Compound  Symmetry  Case  Functional  Remark  Result
N(CH3)2-precovered (3.6 nm⁻²), Al-terminated Al3Ti(110) with adsorbed Al(CH3)2  -  lateral cell area: 1.4 nm²  rev-vdW-DF2  the layer rearranges into a higher form than its reference, and a lower one may exist; an adsorbed state may be short-lived  Bader net charge Q_ads -0.01 e; adsorbate-induced work function change 0.30 eV; highest adsorbate normal-mode frequency (harmonic approximation) 3043 1/cm
h-BN monolayer (free-standing) with a four-atom hole from one N and its three neighbours, 6 rim atoms swapped for O, plus one Cl atom  -  -  r2SCAN+rVV10  not checked against measurements; roughly relaxed, and needn't be a minimum or a saddle  energy of the atom held in the neck of the largest channel, relative to the free atom 0.90 eV
α-quartz SiO2  P3221  F on O's site next to interstitial H, net spin 0 μB at charge +2 and 1 μB at charge +1, in a metastable form at charge +1  DD-r2SCAN  one charge is never the lowest (negative U); the pair isn't bound at some charges; the carrier changes its orbital on the way; one vibration describes it poorly; from an extrapolated curve; such barriers missed their lab check, and real ones can be far lower  E_b (Marcus), electron capture, q = +2 0.17 eV
one cadmium atom on an unsupported, defect-free monolayer of 1T-PtS2  -  at the site where it adsorbs  r2SCAN+rVV10  this method missed its lab check  atom-to-midplane distance of the sheet 3.22 angstrom